When a Ge3≡Ge• dangling bond near the SiO$_{2}$/Ge(001) interface (0.7 Å into the Ge from interface 1, total charge 0, reaction: Ge• + HCl → Ge-Cl + H) is calculated with LC-ωPBE (remark: one path at one site in one model; the released atom ends up bonded, not free; an end point may not be fully relaxed; not checked against measurements), the final-state energy relative to the isolated neutral dangling bond and gas-phase HCl is 0.94 eV.